bilayer with PtSTe on top of MoSSe
functional: r2SCAN+rVV10 with HSE06 band edges
CBM of PtSTe relative to MoSSe: -0.132 eV

Li2O(110) (antifluorite structure)–Pt(111) interface
functional: r2SCAN+rVV10
remark: this method failed a lab check: a work of adhesion's change between two substrates
ideal work of separation (W_sep): 1.29 J m⁻²
work of adhesion (limited to the metal's work of cohesion): 1.29 J m⁻²
contact angle (CA): 113 °